F on O's site in amorphous In-Ga-Zn oxide (In:Ga:Zn = 3:2:1), mean over sites; DD-PBE0 (remark: a learned potential made the glass; not checked against measurements); ΔE for filling V_O with ½F2 (q = 0 → +1, E_F = E_CBM, negative if favorable) -4.24 eV; ΔE for filling V_O with ½F2 (q = +2 → +1, E_F = E_CBM, negative if favorable) -4.81 eV
the aqueous equilibrium [Sn(H2O)5]²⁺ + H2PO4⁻ ⇌ [Sn(H2PO4)(H2O)4]⁺ + H2O, ligand, in any protonation state: phosphate; ωB97M-V/SMD//B3LYP-D4 with no outer waters (remark: this method missed its lab check; the method's mean absolute error on like measurements is 8.1 log units); log10 of the association constant at 25 °C 7.9; standard-state reaction Gibbs free energy (25 °C) -45.3 kJ/mol